Computed values

Sn-doped polar orthorhombic (Pca2_1) Hf0.5Zr0.5O2 with Sn on 6.25% of the cation sites and uncompensated vacancies on 3.12% of the O sites (unstressed, one Hf15Zr15Sn2O62 SQS, uniform polarization inversion, SA-type oxygen displacement across the cation planes, Pbcm structure on the path) was studied in DFT (r2SCAN) (remark: the same calculation in r2SCAN+rVV10 missed its lab check; real films switch at far lower fields), where its intrinsic switching field from the maximum slope of the energy path, forward equals 14.8 MV/cm and its backward intrinsic coercive field (maximum-slope estimate from the switching path) equals 14.7 MV/cm.
Within r2SCAN+rVV10, Hf0.5Zr0.5O2:Ge (Pca2₁, Ge on 3.12% of cation sites) (zero stress, one Zr16Hf15GeO64 SQS supercell, coherent switching path through the t-phase) (remark: this method missed its lab check; real films switch at far lower fields) is found to have an intrinsic switching field from the maximum slope of the energy path, forward of 11.6 MV/cm and a backward intrinsic coercive field (maximum-slope estimate from the switching path) of 11.1 MV/cm.
Within DFT (PBEsol), Sc-substituted wurtzite AlN (25% of all cation sites) with neighboring c-plane cation layers filled one by one (unstressed, Al36Sc12N48 simulation cell, collective (uniform) polarization switching through a layered hexagonal intermediate structure) (remark: the same calculation in r2SCAN+rVV10 missed its lab check; real films switch at far lower fields) is found to have an intrinsic switching field from the maximum slope of the energy path, forward of 19.9 MV/cm and a backward intrinsic coercive field (maximum-slope estimate from the switching path) of 19.9 MV/cm.
ferroelectric orthorhombic (Pca2_1) Hf0.5Zr0.5O2 with 1.56% uncompensated oxygen vacancies (per O site) (biaxially strained (-2%) (001) film, single Hf16Zr16O63 SQS, coherent polarization reversal, O-crossing path through Pbcm (cation planes traversed)) was studied in DFT (r2SCAN) (remark: the same calculation in r2SCAN+rVV10 missed its lab check; real films switch at far lower fields), where its intrinsic switching field from the maximum slope of the energy path, forward equals 19.3 MV/cm and its backward intrinsic coercive field (maximum-slope estimate from the switching path) equals 19.3 MV/cm.
polar orthorhombic ZrO2 doped with 6.25% Y (cation-site basis) with both compensating (1.56%) and uncompensated (3.12%) vacancies on the O sites (zero stress, one Zr30Y2O61 SQS supercell, coherent switching path through the t-phase) was studied in DFT (PBEsol) (remark: the same calculation in r2SCAN+rVV10 missed its lab check; real films switch at far lower fields), where its intrinsic switching field from the maximum slope of the energy path, forward equals 9.5 MV/cm and its backward intrinsic coercive field (maximum-slope estimate from the switching path) equals 5.8 MV/cm.
polar orthorhombic (Pca21) HfO2 with Ce on 6.25% of the cation sites ((111) film at -1% biaxial strain, one quasi-random Hf30Ce2O64 cell, uniform polarization reversal through the tetragonal structure) was studied in DFT (PBEsol) (remark: the same calculation in r2SCAN+rVV10 missed its lab check; real films switch at far lower fields), where its intrinsic switching field from the maximum slope of the energy path, forward equals 14.9 MV/cm and its backward intrinsic coercive field (maximum-slope estimate from the switching path) equals 15.1 MV/cm.
Within DFT-LDA, wurtzite Al0.67Sc0.33N with Ca on 8.33% of the cation sites and O on 8.33% of the anion sites (stress-free, one quasi-random Al28Sc16Ca4N44O4 cell, uniform polarization reversal through the layered hexagonal structure) (remark: the same calculation in r2SCAN+rVV10 missed its lab check; real films switch at far lower fields) is found to have an intrinsic switching field from the maximum slope of the energy path, forward of 9.3 MV/cm and a backward intrinsic coercive field (maximum-slope estimate from the switching path) of 8.4 MV/cm.
polar orthorhombic Hf0.5Zr0.5O2 doped with 6.25% Sc (cation-site basis) with both compensating (1.56%) and uncompensated (3.12%) vacancies on the O sites (zero stress, one Hf15Zr15Sc2O61 SQS supercell, coherent switching path through the t-phase) was studied in DFT (PBEsol) (remark: the same calculation in r2SCAN+rVV10 missed its lab check; real films switch at far lower fields), where its intrinsic switching field from the maximum slope of the energy path, forward equals 10.4 MV/cm and its backward intrinsic coercive field (maximum-slope estimate from the switching path) equals 9.7 MV/cm.